Calculated properties

According to detailed balance with unit sticking on rev-vdW-DF2, CH3OH adsorbed on Ru(10-11) (remark: this method missed its lab check on binding energies) has a log10 k_des(200 °C) in s⁻¹ of 7.9, a log10 k_des(300 °C) in s⁻¹ of 9.2 and a log10 k_des(400 °C) in s⁻¹ of 10.2. At the PBE0-D3(BJ)//ωB97X-D3(BJ) level, the gas-phase dissociative electron attachment e⁻ + GaMe(NHtBu) → GaMe + NHtBu⁻ (remark: not checked against measurements) shows a reaction threshold energy from thermochemistry at 0 K of 1.26 eV. According to rev-vdW-DF2, a 5-atom Cu cluster on hydroxylated monoclinic HfO2(-111), with 2.3 terminal OH and 2.3 bridging OH per nm² (lowest form found, unreacted with the surface) (remark: the same calculation in r2SCAN+rVV10 missed its lab check; the flat form isn't level) has an energy gain per atom on clustering of isolated adatoms (positive if clustering is favorable) of 1.21 eV, an E_detach (one atom to an isolated adatom) of 0.89 eV, an E/atom above the bulk metal of 1.32 eV, a mean adsorption energy per atom relative to free atoms (positive = exothermic) of 2.28 eV and an energy to split into supported clusters of 3 and 2 atoms of 0.90 eV. At the r²SCAN+rVV10 level, the etch step F2(g) → F (on a further H) + F (on a further Si), with the surface's Si-H parted, which frees HF (the first reaction of F2 near the Si-Si back bond of (*Si)SiF3) on (111) surface of silicon with one H atop every top-layer Si atom (1.15 nm² cell) (remark: this method missed its lab check on barriers; another bond may react more easily; no saddle was found) shows an Ea from the initial state of the path of 0.00 eV. At the RPBE level, a single Au adatom on Au(111) with 3% in-plane biaxial compression (remark: not checked against measurements) shows a lowest hopping diffusion barrier of 0.060 eV. According to PBEsol on rescaled r²SCAN geometries, a free-standing 1.24 nm thick (111) film of Cu (space group Fm-3m) (6 atomic layers, with 9 O atoms/nm² adsorbed in an ordered layer on the top face) (remark: not checked against measurements) has a [E(slab + n O) − E(slab) − (n/2) E(O₂)]/n without ZPE of -1.14 eV. At the r²SCAN+rVV10 level, the reaction AsH3(g) → AsH2* + H* (dissociative adsorption; AsH2 goes to the Ge atom and H to the Si atom) at the two atoms of one dimer (bare Si and bare Ge) on clean (2×1)-reconstructed Si₀.₅Ge₀.₅(001) under −2.0% epitaxial strain, matched to Si (2.36 nm² cell) (remark: this method missed its lab check on barriers; a higher saddle may lie on the way; one random arrangement of the alloy; the adsorbed state is at another site) shows a forward reaction barrier from the adsorbed state of 1.20 eV. At the B2GP-PLYP-D3(BJ)//ωB97X-D3(BJ) level, the gas-phase dissociation ZnEt2(OMe2) → ZnEt(OMe2) + C2H5 (remark: not checked against measurements) shows a bond dissociation energy (BDE) at 0 K of 2.85 eV. According to ωB97M-V//ωB97X-D3(BJ), the gas-phase dissociation WCl2Br2 → WClBr2 + Cl (remark: not checked against measurements) has a bond dissociation energy (BDE) at 0 K of 3.83 eV. At the transition-state theory with Eckart tunneling on r²SCAN-D4//ωB97X-D3(BJ) level, the gas-phase addition MoOF4 + BCl3 → Mo(BCl2O)ClF4 (remark: not checked against measurements; may be far slower at low pressure) shows a log10 of the high-pressure-limit rate constant (cm³ molecule⁻¹ s⁻¹) at 100 °C of -22.7, a log10 of the high-pressure-limit rate constant (cm³ molecule⁻¹ s⁻¹) at 200 °C of -21.0, a log10 of the high-pressure-limit rate constant (cm³ molecule⁻¹ s⁻¹) at 300 °C of -19.8 and a log10 of the high-pressure-limit rate constant (cm³ molecule⁻¹ s⁻¹) at 400 °C of -19.0. At the r²SCAN level, an O atom (bonded to 3 Ga; 2.41 Å from the defect) at interstitial H (charge -1; as a hydroxyl; nearest metals Ga at 2.4 Å, Ga at 2.4 Å, Ga at 2.8 Å, Ga at 3.0 Å and Ga at 3.3 Å) in amorphous Ga2O3 (remark: such values missed their lab check; a learned potential made the glass; metals trap two of the electrons, and in HSE06 such forms are almost never as stable as charge +1; includes a lasting rearrangement of the glass) shows an oxygen-17 quadrupolar coupling C_Q of 6.15 MHz and a η (EFG) of 0.17. According to PBE0-D3(BJ)//ωB97X-D3(BJ), the gas-phase dissociative ionization e⁻ + GaMe2(NiPr2) → GaMe(NiPr2)⁺ + CH3 + 2 e⁻ (remark: not checked against measurements) has a reaction threshold energy from thermochemistry at 0 K of 8.60 eV.